HfMoSi2C4 in P3m1, neutral Vac(C) (next to 1 Mo and 3 Si), 32-atom supercell by r2SCAN (remark: doubtful) -> density of states within about 0.4 eV of the Fermi level 0.189 states/eV per atom
W3MoTe7Se in Pm by PBE -> density of states within about 0.4 eV of the Fermi level 0.310 states/eV per atom
CsTeSeO6 in Imma by PBEsol -> density of states within about 0.4 eV of the Fermi level 0.092 states/eV per atom
SnHfNb2S8 in P3m1 by r²SCAN+D3(BJ) -> density of states within about 0.4 eV of the Fermi level 0.326 states/eV per atom
V6SnSb in Pm-3 by PBEsol (remark: doubtful) -> density of states within about 0.4 eV of the Fermi level 0.970 states/eV per atom
TiMoSi2 in Pmm2 by LDA -> density of states within about 0.4 eV of the Fermi level 0.467 states/eV per atom
Fe8CN in Fm-3m by PBE -> density of states within about 0.4 eV of the Fermi level 1.077 states/eV per atom, spin polarisation near the Fermi level -38.91 %, highest zone-centre vibration of the computed cell 700.0 cm⁻¹, largest spin moment on one atom 2.990 μB, energy of mixing from Fe4N and Fe4C in the Pm-3m structure 11.68 meV/atom
PbSi5Ge6 in P3m1, Bi(Ge) (site 2 of 6), sublattice concentration 1/18 by LAK -> density of states within about 0.4 eV of the Fermi level 0.177 states/eV per atom
WAlN2 in P3m1 by WC -> density of states within about 0.4 eV of the Fermi level 0.553 states/eV per atom
ThCu2 in P6/mmm by r2SCAN -> density of states within about 0.4 eV of the Fermi level 0.668 states/eV per atom
CoBi in P63/mmc, neutral Co vacancy, 32-atom cell by PBEsol -> density of states within about 0.4 eV of the Fermi level 0.970 states/eV per atom
ZrTiNO in R3m, neutral Ti(Zr), 28-atom supercell by LAK -> density of states within about 0.4 eV of the Fermi level 0.404 states/eV per atom